DFT results

Calculations on Al5MoSc2 [I4mm] (on the lattice of Sc2MoGa5) with DFT-r2SCAN yield a DOS near E_F (about ±0.2 eV) of 0.432 states/eV per atom. Calculations on RuPt2NiAl4 [Cmmm] with PET-OMat-S (machine-learned potential) yield a lowest optical-branch frequency at the BZ center (negative for an imaginary mode) of 74.12 1/cm. Calculations on BaTl2 [Imma] with DFT-PBEsol (remark: without LO-TO splitting) yield a maximum zone-center phonon frequency (no LO-TO splitting) of 102 1/cm. Calculations on MoNbSi4Ti2 [Pmm2] with DFT (LDA) yield a DOS near E_F (about ±0.2 eV) of 0.573 states/eV per atom.